{"formula": "Si (Fd-3m) with Al on 1.56% of the Si sites (7.7×10²⁰ cm⁻³)", "case": "periodic array of neutral dopants, at the undoped r2SCAN lattice, no spin-orbit coupling", "xc": "LAK on r2SCAN geometries", "remark": "the same calculation in HSE06 missed its lab check", "calculated Eg(doped) − Eg(undoped), taken between host-like band edges [eV]": -0.076}
{"formula": "bulk SnF4 crystal", "sg": "I4/mmm", "case": "etch reaction SnF4(s) + 2 HCl(g) → SnF2Cl2(g) + 2 HF(g)", "xc": "RPBE//r2SCAN+rVV10", "remark": "only r2SCAN+rVV10 has a lab check's verdict", "overall reaction energy per atom removed [eV]": -0.45}
{"formula": "amorphous In-Ga-Zn oxide (In:Ga:Zn = 2:1:1)", "case": "O atom (bonded to 1 In, 1 Ga and 1 Zn at 1.80 to 2.17 Å), defect-free, quenched sample 3", "xc": "HSE06 on r2SCAN geometries", "remark": "such values missed their lab check; a learned potential made the glass", "C_Q(¹⁷O) [MHz]": 4.01}
{"formula": "isolated Mo adatom on an unsupported hBN monolayer", "xc": "r2SCAN+rVV10", "remark": "the conduction band edge is a weakly bound state; such values missed their lab check", "(+/0) donor level below the conduction band [eV]": 4.23}